SrPd6Al12 (R-3m) | r²SCAN | 450 nm reflectance: 59 % | 550 nm reflectance: 60 % | 633 nm reflectance: 59 % | 650 nm reflectance: 60 %
monoclinic ScMo5 (C2/m) | r²SCAN | 450 nm reflectance: 57 % | 550 nm reflectance: 61 % | 633 nm reflectance: 63 % | 650 nm reflectance: 63 %
tetragonal ZnGa2Sn2 (P4/mbm) | r²SCAN | 450 nm reflectance: 84 % | 550 nm reflectance: 86 % | 633 nm reflectance: 87 % | 650 nm reflectance: 88 %
tetragonal Sr2RhZn3Ge4 (P-4m2) | r²SCAN | 450 nm reflectance: 55 % | 550 nm reflectance: 47 % | 633 nm reflectance: 53 % | 650 nm reflectance: 55 %
cubic SrCaInSn (F-43m) | r²SCAN | 450 nm reflectance: 49 % | 550 nm reflectance: 57 % | 633 nm reflectance: 64 % | 650 nm reflectance: 66 %
SrNi2Pt3 (P6/mmm) | r²SCAN | 450 nm reflectance: 60 % | 550 nm reflectance: 67 % | 633 nm reflectance: 67 % | 650 nm reflectance: 66 %
tetragonal Y5Ni2Bi (I4/mcm) | r²SCAN | 450 nm reflectance: 41 % | 550 nm reflectance: 48 % | 633 nm reflectance: 53 % | 650 nm reflectance: 53 %
Sr4Bi2N (Cmmm) | r2SCAN+rVV10 | 450 nm reflectance: 32 % | 550 nm reflectance: 26 % | 633 nm reflectance: 20 % | 650 nm reflectance: 20 %
monoclinic La6Ge3TeSe2 (C2/m) | r2SCAN+rVV10 | 450 nm reflectance: 35 % | 550 nm reflectance: 30 % | 633 nm reflectance: 31 % | 650 nm reflectance: 32 %
tetragonal HfCu12 (I4/mmm) | r²SCAN | 450 nm reflectance: 63 % | 550 nm reflectance: 59 % | 633 nm reflectance: 65 % | 650 nm reflectance: 67 %
cubic EuRh3C (Pm-3m) | r²SCAN | 450 nm reflectance: 49 % | 550 nm reflectance: 55 % | 633 nm reflectance: 54 % | 650 nm reflectance: 54 %
Sc2MgZrC (P4/mmm) | r²SCAN | 450 nm reflectance: 46 % | 550 nm reflectance: 52 % | 633 nm reflectance: 45 % | 650 nm reflectance: 45 %
monoclinic Ag2Zn3Al2 (C2/m) | r²SCAN | 450 nm reflectance: 75 % | 550 nm reflectance: 80 % | 633 nm reflectance: 81 % | 650 nm reflectance: 81 %
orthorhombic Ni3Si2 (Pnma) | r²SCAN | 450 nm reflectance: 40 % | 550 nm reflectance: 54 % | 633 nm reflectance: 59 % | 650 nm reflectance: 60 %
Zr3RhGa3 (Cmcm) | r²SCAN | 450 nm reflectance: 43 % | 550 nm reflectance: 48 % | 633 nm reflectance: 53 % | 650 nm reflectance: 55 %
hexagonal PuNi5 (P6/mmm) | r²SCAN | 450 nm reflectance: 60 % | 550 nm reflectance: 66 % | 633 nm reflectance: 63 % | 650 nm reflectance: 62 %
tetragonal La2YGaC (P4/mmm) | r²SCAN | 450 nm reflectance: 48 % | 550 nm reflectance: 51 % | 633 nm reflectance: 49 % | 650 nm reflectance: 49 %
hexagonal YNi2Ga3 (P6/mmm) | r²SCAN | 450 nm reflectance: 43 % | 550 nm reflectance: 46 % | 633 nm reflectance: 52 % | 650 nm reflectance: 52 %
MgZr3 (P4/mmm) | r²SCAN | 450 nm reflectance: 58 % | 550 nm reflectance: 57 % | 633 nm reflectance: 61 % | 650 nm reflectance: 61 %
Sr2AuZn4Ge3 (P-4m2) | r²SCAN | 450 nm reflectance: 53 % | 550 nm reflectance: 50 % | 633 nm reflectance: 46 % | 650 nm reflectance: 44 %
cubic Y7Al (Fm-3m) | r²SCAN | 450 nm reflectance: 47 % | 550 nm reflectance: 55 % | 633 nm reflectance: 64 % | 650 nm reflectance: 66 %
tetragonal Sr2In3Ga4Al (P-4m2) | r²SCAN | 450 nm reflectance: 63 % | 550 nm reflectance: 59 % | 633 nm reflectance: 60 % | 650 nm reflectance: 60 %
hexagonal La2Mg6Ge3 (P-62m) | r²SCAN | 450 nm reflectance: 54 % | 550 nm reflectance: 58 % | 633 nm reflectance: 62 % | 650 nm reflectance: 61 %
hexagonal Ti3Nb (P63/mmc) | r²SCAN | 450 nm reflectance: 57 % | 550 nm reflectance: 63 % | 633 nm reflectance: 61 % | 650 nm reflectance: 60 %